Simulation summary

B-Nb2O5 (C2/c), point defect B_{Nb} by DD-RSH-CAM (remark: this charge state isn't settled) => nearest-neighbour B–O distance, charge state +4 1.46 Å, displacement of B from the lattice site in charge state +4 1.67 Å
Aurivillius-phase SrBi2Ta2O9 (Cmc2_1), point defect B_{Ta} by r2SCAN (remark: this charge state isn't settled) => nearest-neighbour B–O distance, charge state -2 1.36 Å, displacement of B from the lattice site in charge state -2 1.24 Å